Simulation summary

ordered Hf$_{0.5}$Zr$_{0.5}$O$_{2}$ in Pc, complex of a N atom occupying an O lattice site and a Ti atom occupying a Hf lattice site, polar orthorhombic polymorph, (001) planes occupied alternately by hafnium and zirconium, defect of net charge +1 at the oxygen position 2.04 to 2.14 Å from 2 Hf and 2.17 Å from 1 Zr; r²SCAN; QTAIM charge of a single O atom 3.7 Å away from the defect centre -1.33 e; 2-atom average of the O net atomic charge (Bader) at 4.2 Å from the defect center -1.34 e; QTAIM charge of a single O atom 4.8 Å away from the defect centre -1.33 e